First-principles data

the reaction CHCHC* → CHC* + CH* on N/Ti-terminated TiN(100) by rev-vdW-DF2 (remark: this method missed its lab check) => forward activation barrier from the adsorbed reactant 1.78 eV
the reaction CHC* → C2* + H* on Ru(0001) precovered with 7.9 CO per nm², 1.02 nm² cell by optB88-vdW//rev-vdW-DF2 (remark: the same calculation in rev-vdW-DF2 missed its lab check on clean surfaces' barriers) => forward activation barrier from the adsorbed reactant 1.72 eV, reverse reaction barrier with respect to separately adsorbed products 0.92 eV, difference in gas-referenced transition-state energy between the covered and clean surfaces (covered − clean) 0.88 eV
MoN(CO)2* dissociation to Mo(CO)2* + N* at the (110) surface of molybdenum by r2SCAN+rVV10//rev-vdW-DF2 (remark: the same calculation in rev-vdW-DF2 missed its lab check) => forward activation barrier from the adsorbed reactant 0.70 eV
dissociation of adsorbed TiI4 into adsorbed TiI3 and I on Si/Ti-terminated C54 TiSi2(131) (a < b < c setting) by r2SCAN+rVV10//rev-vdW-DF2 (remark: the same calculation in rev-vdW-DF2 missed its lab check; the saddle has no imaginary mode on a rigid slab; it probably has a faster way to split) => forward activation barrier from the adsorbed reactant 0.05 eV, ETS relative to the gas-phase reactant -4.19 eV
SiH3I* → SiH3* + I* on the Si-terminated NiSi2(111) surface by RPBE//rev-vdW-DF2 (remark: the reactant is unbound in this method, so this means little) => forward activation barrier from the adsorbed reactant 0.48 eV
the reaction CH2NH2* → CH2* + NH2* on Cu(111) by optB88-vdW//rev-vdW-DF2 (remark: the same calculation in rev-vdW-DF2 missed its lab check) => forward activation barrier from the adsorbed reactant 1.40 eV
CH3CCH3* dissociation to CH3CCH2* + H* at the (110) surface of tungsten by optB88-vdW//rev-vdW-DF2 (remark: the same calculation in rev-vdW-DF2 missed its lab check) => forward activation barrier from the adsorbed reactant 0.05 eV
NH2(ads) → NH(ads) + H(ads) on Ir(211) with a preadsorbed NH density of 9.1 nm⁻², 1.09 nm² cell by RPBE//rev-vdW-DF2 (remark: the layer rearranges into a higher form than its reference, and a lower one may exist) => forward activation barrier from the adsorbed reactant 1.30 eV, reverse reaction barrier with respect to separately adsorbed products 0.66 eV, difference in gas-referenced transition-state energy between the covered and clean surfaces (covered − clean) 1.13 eV
SiHF3* -> SiHF2* + F* on RhSi(011) with the MnP structure, Si-terminated, in the b < a < c setting by rev-vdW-DF2 (remark: this method missed its lab check; only an estimate, as no saddle converged; the top lies below the separated reactants or products) => forward activation barrier from the adsorbed reactant -0.05 eV, ETS relative to the gas-phase reactant -0.29 eV
the reaction OH* → H* + O* on Ni/Si-terminated NiSi(010) (axes b < a < c) by rev-vdW-DF2 (remark: this method missed its lab check) => forward activation barrier from the adsorbed reactant 1.01 eV
reaction Me-amd* → CH3CNCH3* + CH3N* on Al-terminated θ-CuAl2(001), Me-amd: N,N'-dimethylacetamidinate by r2SCAN+rVV10//rev-vdW-DF2 (remark: the same calculation in rev-vdW-DF2 missed its lab check) => forward activation barrier from the adsorbed reactant 0.50 eV
the reaction Rh(acac)(cod)* → Rh(acac)* + cod* on Rh(111) precovered with 3.8 NH per nm², 1.57 nm² cell, acac: acetylacetonate, cod: 1,5-cyclooctadiene by RPBE//rev-vdW-DF2 (remark: DFT didn't follow the whole path; the reactant is unbound in this method, so this means little) => forward activation barrier from the adsorbed reactant 2.17 eV
reaction CCHCHCHC* → CHCHCHC* + C* on Si-terminated ZrSi2(021) (axes c < a < b) by RPBE//rev-vdW-DF2 => forward activation barrier from the adsorbed reactant 0.98 eV
dissociation of adsorbed SiH3CH2CHCH2 into adsorbed SiH2CH2CHCH2 and an adsorbed H atom on Si-terminated PtSi(011) (axes b < a < c) by RPBE//rev-vdW-DF2 (remark: the saddle has no imaginary mode on a rigid slab; the barrier may be too low, as DFT didn't follow the whole path) => forward activation barrier from the adsorbed reactant 0.63 eV, ETS relative to the gas-phase reactant -0.17 eV
the reaction Al(CH3)Cl2* → AlCl2* + CH3* on Al-terminated RuAl(100) by optB88-vdW//rev-vdW-DF2 (remark: the same calculation in rev-vdW-DF2 missed its lab check) => forward activation barrier from the adsorbed reactant 0.99 eV, ETS relative to the gas-phase reactant -1.26 eV
HI* dissociation into H* and I* on the Si-terminated (10-11) surface of hexagonal MoSi2 by RPBE//rev-vdW-DF2 => forward activation barrier from the adsorbed reactant 0.13 eV, ETS relative to the gas-phase reactant 0.21 eV